Computed values

Crystal, System, Method, Remark, C_Q (e²qQ/h) of ⁷¹Ga [MHz]
amorphous phase of In-Ga-Zn-O with 1:2:1 cation stoichiometry, "Ga atom (bonded to 4 O; to 5 O without the defect; 3.61 Å from the defect) at interstitial H (charge -1; as H on metal; nearest metals Ga at 1.7 Å, Zn at 1.7 Å, Ga at 2.5 Å, Zn at 2.7 Å and Ga at 3.0 Å)", LAK on r2SCAN geometries, such values missed their lab check; a learned potential made the glass; usually not the lowest form at this charge; includes a lasting rearrangement of the glass, -15.2
amorphous Ga2O3, "Ga atom (bonded to 5 O at 1.83 to 2.11 Å), defect-free, quenched sample 2", LAK on r2SCAN geometries, such values missed their lab check; a learned potential made the glass, 13.4
InGaZnO₄ quenched into the amorphous state at 270 K ps⁻¹, "Ga atom (bonded to 4 O; 2.89 Å from the defect) at an O vacancy (charge +2; the missing O was bonded to 1 In, 1 Ga and 1 Zn; nearest metals In at 2.6 Å, Zn at 2.7 Å, Zn at 2.8 Å, Ga at 2.9 Å and In at 3.1 Å)", HSE06 on r2SCAN geometries, such values missed their lab check; a learned potential made the glass; includes a lasting rearrangement of the glass, 18.3
"indium gallium oxide (amorphous, 1 In per 1 Ga)", "Ga atom (bonded to 5 O; 3.80 Å from the defect) at interstitial H (charge -1; as H on metal; nearest metals In at 1.8 Å, Ga at 2.1 Å, In at 2.3 Å, Ga at 3.3 Å and In at 3.4 Å)", HSE06 on r2SCAN geometries, such values missed their lab check; a learned potential made the glass; usually not the lowest form at this charge, 11.5